Calculations on the reaction O-H* + Mo(cht)(CO)3 → O-Mo(CO)3(cht·H)* (Mo(cht)(CO)3 = tricarbonyl(cycloheptatriene)molybdenum) on non-crystalline HfO2 with 6.7 surface OH groups per square nanometer (simulation cell cross-section 1.19 nm²) with ωB97M-V//r2SCAN+rVV10 (remark: r2SCAN+rVV10 missed its lab check on barriers; a higher saddle may lie on the way; a lower path may exist; one patch of a glass that a learned potential made) yield an activation barrier (from the adsorbed state) of 1.95 eV and a transition-state energy (relative to the separated reactants) of 0.69 eV.
Calculations on the reaction OMe* + RuO4 → RuO4(OMe)* (bound by one of its O in the place of that OMe) on (101) surface of α-cristobalite SiO2 at a coverage of 4.9 OCH3 nm⁻² (simulation cell cross-section 1.63 nm²) with r2SCAN+rVV10 yield a length of the new Ru-O bond in the product of 1.94 Å and a length of the new O-Si bond in the product of 1.62 Å.
With transition-state theory on rev-vdW-DF2//r2SCAN+rVV10, we obtain for the reaction [C5HF6O2]* + Ru(tmm)(CO)3 → [C5HF6O2]Ru(tmm)(CO)2* + CO (Ru(tmm)(CO)3 = tricarbonyl(trimethylenemethane)ruthenium) at a full inhibitor layer of hexafluoroacetylacetone (enol) (bound by Hhfac → C5HO2F6* + ½ H2; 2.7 per nm²) on bare copper(111) (1.48 nm² surface unit cell, gas-phase pressure of 10 Pa) (remark: not checked against measurements; an unconfirmed saddle; the separated products may be too high; with estimated vibrations) a log10 of the net rate per site in s⁻¹, ignoring competing reactions (150 °C) of -25.4, a log10 of the net rate per site in s⁻¹, ignoring competing reactions (250 °C) of -20.7 and a log10 of the net rate per site in s⁻¹, ignoring competing reactions (350 °C) of -17.5.
With rev-vdW-DF2//r2SCAN+rVV10, we obtain for the reaction MoCl5 → MoCl4* + Cl* at a full inhibitor layer of benzoic acid (bound by PhCOOH → C7H5O2* + ½ H2; 5.6 per nm²) on clean TiN(100) (simulation cell cross-section 1.78 nm²) (remark: not checked against measurements; a surface atom is drawn up, over an unknown barrier; from a constrained structure, not a true saddle) a transition-state energy (relative to the separated reactants) of 4.68 eV and a shift of the transition-state energy by the inhibitor (inhibited less uninhibited surface, each at its best site) of 9.51 eV.
Calculations on the reaction Hf(MeCp)2Me2 → HfC7H10* + C6H7* + CH3* (in which further bonds part too; Hf(MeCp)2Me2 = dimethylbis(methylcyclopentadienyl)hafnium) on bare ruthenium(0001) (simulation cell cross-section 1.57 nm²) with RPBE//r2SCAN+rVV10 (remark: not checked against measurements; other bonds change too) yield a reaction energy (from the separated reactants to the adsorbed products, with the surface annealed) of -0.65 eV.
Calculations on Mo(CO)6 adsorbed on a full inhibitor layer of (dimethylamino)dimethyl(octyl)silane (bound by SiMe2(nOct)(NMe2) → SiC11H26N* + CH3*; 1.3 per nm²), less one molecule per cell, on bare tungsten(110) (simulation cell cross-section 1.48 nm²) with optB88-vdW//r2SCAN+rVV10 (remark: not checked against measurements) yield a molecular adsorption energy (negative if bound) of -0.72 eV.
With transition-state theory on ωB97M-V//r2SCAN+rVV10, we obtain for bis(ethylcyclopentadienyl)ruthenium adsorbed on a full inhibitor layer of pinacolborane (bound by HBpin + H* → BC6H12O2* + H2; 1.7 per nm²) on a-Si3N4 with 4.3 NH2/nm² and 4.3 NH/nm² (simulation cell cross-section 1.16 nm²) (remark: not checked against measurements; one patch of a glass that a learned potential made; the slab has a lower form; with estimated vibrations) a Arrhenius activation energy of molecular desorption (250 °C) of 0.79 eV, a log10 of the rate constant of molecular desorption in s⁻¹ (150 °C) of 8.8, a log10 of the rate constant of molecular desorption in s⁻¹ (250 °C) of 10.7 and a log10 of the rate constant of molecular desorption in s⁻¹ (350 °C) of 11.9.